Calculated properties

monoclinic Cu$_{2}$InSeS$_{2}$ (Cc) by r2SCAN => first-neighbor distance r(Cu–S) 2.27 Å, first-neighbor distance r(Cu–Se) 2.44 Å, first-neighbor distance r(In–S) 2.47 Å
monoclinic NiRh$_{3}$Pt (C2/m) by r2SCAN => nearest-neighbour spacing d(Rh–Rh) 2.58 Å, nearest-neighbour spacing d(Pt–Pt) 2.62 Å, first-neighbor distance r(Ni–Rh) 2.63 Å
tetragonal Ce$_{2}$NBr$_{3}$ (I4$_{1}$/a) by r2SCAN+U => first-neighbor distance r(Ce–N) 2.31 Å, first-neighbor distance r(Ce–Br) 3.02 Å
tetragonal La$_{2}$PdGa$_{3}$Ge$_{4}$ (P-4m2) by r2SCAN => first-neighbor distance r(Ga–Ge) 2.47 Å, first-neighbor distance r(Pd–Ge) 2.60 Å, first-neighbor distance r(La–Pd) 3.29 Å
triclinic C$_{16}$H$_{16}$CuN$_{2}$O$_{5}$ (P-1) by r2SCAN+rVV10 => first-neighbor distance r(H–O) 0.98 Å, first-neighbor distance r(H–C) 1.08 Å, first-neighbor distance r(C–O) 1.25 Å, nearest-neighbour spacing d(C–C) 1.33 Å, first-neighbor distance r(N–C) 1.33 Å, first-neighbor distance r(Cu–O) 1.95 Å
Cs2K2BeAs2 (R-3m) by r2SCAN+rVV10 => first-neighbor distance r(Be–As) 2.07 Å, first-neighbor distance r(K–As) 3.23 Å, first-neighbor distance r(Cs–Be) 3.61 Å
tetragonal Sc$_{3}$TiZn$_{4}$ (P4/mmm) by r2SCAN => first-neighbor distance r(Ti–Zn) 2.75 Å, first-neighbor distance r(Sc–Zn) 2.87 Å
tetragonal Cs$_{2}$TcI$_{2}$Br$_{4}$ (I4/mmm) by r2SCAN+rVV10 => first-neighbor distance r(Tc–Br) 2.53 Å, first-neighbor distance r(Tc–I) 2.74 Å, first-neighbor distance r(Cs–Br) 3.83 Å
triclinic C$_{6}$H$_{5}$IN$_{2}$O$_{2}$ (P-1) by r2SCAN+rVV10 => first-neighbor distance r(H–N) 1.01 Å, first-neighbor distance r(C–H) 1.08 Å, first-neighbor distance r(O–N) 1.23 Å, first-neighbor distance r(C–N) 1.37 Å, nearest-neighbour spacing d(C–C) 1.39 Å, first-neighbor distance r(C–I) 2.10 Å
monoclinic C$_{12}$H$_{8}$CaN$_{2}$O$_{6}$ (P2$_{1}$/c) by r2SCAN+rVV10 => first-neighbor distance r(C–H) 1.08 Å, first-neighbor distance r(C–O) 1.26 Å, first-neighbor distance r(O–N) 1.30 Å, nearest-neighbour spacing d(C–C) 1.37 Å, first-neighbor distance r(Ca–O) 2.32 Å
Ac(CN2)I (P21/m) by r2SCAN => first-neighbor distance r(C–N) 1.22 Å, first-neighbor distance r(Ac–N) 2.68 Å, first-neighbor distance r(C–I) 3.40 Å
Ni2Mn3Fe(PO4)6 (P1) by r2SCAN+U => first-neighbor distance r(P–O) 1.49 Å, first-neighbor distance r(Mn–O) 1.83 Å, first-neighbor distance r(Fe–O) 1.91 Å, first-neighbor distance r(Ni–O) 2.05 Å
cubic CuSn$_{4}$S$_{8}$ (F-43m) by r2SCAN => first-neighbor distance r(Cu–S) 2.31 Å, first-neighbor distance r(Sn–S) 2.58 Å
K2InSi4O10(OH) (P21/m) by r2SCAN => first-neighbor distance r(H–O) 0.97 Å, first-neighbor distance r(Si–O) 1.57 Å, first-neighbor distance r(In–O) 2.12 Å, first-neighbor distance r(K–O) 2.73 Å
tetragonal RaFe$_{2}$S$_{4}$ (I4/m) by r2SCAN => first-neighbor distance r(Fe–S) 2.22 Å, first-neighbor distance r(Ra–S) 3.40 Å
monoclinic Tl$_{3}$Ag$_{2}$PaSe$_{6}$ (C2/m) by r2SCAN+rVV10 => first-neighbor distance r(Ag–Se) 2.63 Å, first-neighbor distance r(Pa–Se) 2.75 Å, first-neighbor distance r(Tl–Se) 3.17 Å
triclinic C$_{28}$H$_{22}$Cl$_{2}$CuN$_{6}$O$_{2}$S$_{2}$ (P-1) by r2SCAN+rVV10 => first-neighbor distance r(C–H) 1.08 Å, first-neighbor distance r(C–O) 1.27 Å, first-neighbor distance r(C–N) 1.32 Å, nearest-neighbour spacing d(C–C) 1.37 Å, first-neighbor distance r(C–S) 1.76 Å, first-neighbor distance r(Cu–N) 1.97 Å
Tl2ThCl6 (P21/c) by r2SCAN+rVV10 => first-neighbor distance r(Th–Cl) 2.68 Å, first-neighbor distance r(Tl–Cl) 3.19 Å
Na2Zn(SO4)2·4H2O (P21/c) by r2SCAN => first-neighbor distance r(H–O) 0.98 Å, first-neighbor distance r(S–O) 1.47 Å, first-neighbor distance r(Zn–O) 2.06 Å, first-neighbor distance r(Na–O) 2.35 Å
BaCeCl6 (C2/m) by r2SCAN+rVV10 => first-neighbor distance r(Ce–Cl) 2.57 Å, first-neighbor distance r(Ba–Cl) 3.19 Å
orthorhombic Mg$_{6}$Ag$_{5}$Al (Immm) by r2SCAN => first-neighbor distance r(Mg–Ag) 2.83 Å, first-neighbor distance r(Mg–Al) 2.90 Å
monoclinic AsP (P2$_{1}$/m) by r2SCAN+rVV10 => nearest-neighbour spacing d(P–P) 2.28 Å, first-neighbor distance r(As–P) 2.37 Å
tetragonal Pd$_{15}$InSn$_{4}$ (P4/mmm) by r2SCAN => first-neighbor distance r(Pd–Sn) 2.80 Å, nearest-neighbour spacing d(Pd–Pd) 2.82 Å, first-neighbor distance r(Pd–In) 2.83 Å
tetragonal Sc$_{2}$Au$_{2}$Zn (P4/mbm) by r2SCAN => first-neighbor distance r(Sc–Au) 2.73 Å, first-neighbor distance r(Au–Zn) 2.89 Å